DFT results

crystal	system	functional	remark	bonded Al–F distance [Å]	shortest Al–N bond length [Å]	largest bonded Al–N distance [Å]
AlN(0001) with 3/4 ML of F (1 ML = one per top-layer Al atom)	surface Al atom (bonded to F and 3 N; 1.7 Å below the adsorbate-free surface's top heavy atom; one of 3 alike) beside intact adsorbed ZnEt2, areal coverage of 1.00 per square nanometer	r2SCAN+rVV10	the slab has an unscreened polarization field; at best metastable, as a reacted form is lower; a bond of the surface opens	1.66	1.89	1.92